First-principles data

Compound & Space group & Theory & Remark & Formation energy [eV per atom] & observed \\
\hline
orthorhombic Y$_2$V$_2$Rh$_3$Al$_7$ & No. 63 & PBE & - & -0.63 & - \\
trigonal Ga$_6$P$_5$As & No. 156 & r²SCAN+rVV10 & doubtful: it includes the strain energy of another functional's geometry & -0.47 & - \\
rhombohedral Sb$_8$Te$_9$ & No. 166 & LDA & - & -0.11 & - \\
MoFeB2 & Pmc21 & PBEsol & - & -0.43 & - \\
tetragonal NiMn & No. 123 & PBEsol & - & -0.09 & - \\
rhombohedral K$_4$ZnAs$_2$ & No. 166 & PET-OMat-S (machine-learned potential) & - & -0.46 & - \\
monoclinic Y$_2$O$_3$ & No. 11 & r2SCAN & - & -3.86 & Y2O3 (Ia-3): formation enthalpy -1907 kJ/mol (298 K) \\
Dy1 Ni10 Si2 & No. 129 & PBE & - & -0.44 & - \\